Computed values

* hydrogen-terminated silicon (110) with one Si-H bond per top-layer atom, etch step (*Si)(*SiH)SiH2 + H(g) → (*Si)SiH3 + *SiH• (H• breaking the Si-Si chain bond; once the site has reacted with 1 H2), 1.25 nm² cell: HSE06-D3(BJ)//r2SCAN+rVV10 (remark: its k-points omit Γ, so the gap may be too wide) calculated energy gap Eg of the thin slab with its surface states after reaction, before product desorption 1.58 eV
* α-cristobalite SiO2(101) at a single-silanol coverage of 4.9 groups/nm², etch step (*NH)Si(CH3)3 + HF(g) + H2O(g) → *NH2 + H2O(g) + SiF(CH3)3(g) (HF breaking the last Si-N back bond, with H2O as the proton's relay), 1.63 nm² cell: HSE06-D3(BJ)//r2SCAN+rVV10 calculated band gap of the thin slab before the reaction step, including surface states 6.24 eV, highest occupied level of the slab relative to the vacuum level before reaction -7.46 eV, position of the slab's lowest empty level prior to reaction, with the vacuum level set to zero -1.22 eV, calculated band gap Eg of the thin slab after reaction (surface states included, any gas-phase product removed) 6.37 eV, highest occupied energy level of the slab relative to vacuum after the reaction step and removal of any gaseous product -7.60 eV, vacuum-referenced energy of the slab's lowest unoccupied state after reaction and desorption of any volatile product -1.23 eV
* β-Si3N4(0001) surface with 6.0 NH2/nm² and 6.0 NH/nm², reaction N-H* + Ge(NMe2)4 → N-Ge(NMe2)3* + HNMe2 (first ligand exchange), 1.50 nm² cell: HSE06-D3(BJ)//r2SCAN+rVV10 calculated thin-slab band gap including surface states before the reaction 4.14 eV, highest occupied level of the slab relative to the vacuum level before the reaction -4.86 eV, slab ε_LUMO referenced to the vacuum level (before reaction) -0.72 eV, calculated band gap of the thin slab at the transition state (surface states included) 3.95 eV, calculated thin-slab Eg including surface states after reaction and desorption of any gaseous byproduct 4.24 eV, highest occupied level of the slab relative to the vacuum level after the reaction and removal of any gaseous product -5.10 eV
* adsorbate-free Si0.5Ge0.5(100)-p(2×2) (buckled dimers), etch step (*Ge)2(*SiF)GeF → the surface without it + GeF2(g) (GeF2 leaving, with its neighbour's F; once the site has reacted with 1 F2), 1.22 nm² cell: r2SCAN+rVV10 (remark: its k-points omit Γ, so the gap may be too wide; one random arrangement of the alloy) calculated band gap of the thin slab before the reaction step, including surface states 0.67 eV
* H/Ge(100)-(2×1) with H-Ge-Ge-H dimers, etch step F2(g) → F (on a further Ge) + F (on the site's own Ge), with none of the surface's bonds parted, though Ge-Ge is stretched to 3.0 Å (the first reaction of F2 near the Ge-Ge back bond of (*Ge)2GeF2; once the site has reacted with 1 HF), 1.28 nm² cell: HSE06-D3(BJ)//r2SCAN+rVV10 (remark: its k-points omit Γ, so the gap may be too wide) calculated band gap of the thin slab before the reaction step, including surface states 1.83 eV, highest occupied level of the slab relative to the vacuum level before reaction -5.45 eV, position of the slab's lowest empty level prior to reaction, with the vacuum level set to zero -3.62 eV